Within DFT (PBEsol), hcp Hf (10-12)[1-210] symmetric tilt grain boundary (remark: not checked against measurements) is found to have a work of separation (W_sep) of 3.78 J/m^2.
Within r²SCAN+rVV10//rev-vdW-DF2, the reaction HMe-amd* → Me-amd* + H* on Ru/Si-terminated CsCl-type RuSi(110) (HMe-amd: N,N'-dimethylacetamidine, Me-amd: N,N'-dimethylacetamidinate) (remark: the same calculation in rev-vdW-DF2 missed its lab check) is found to have an energy barrier for the surface reaction from the adsorbed initial state of 0.73 eV and a saddle-point energy with respect to the gaseous reactant of -0.74 eV.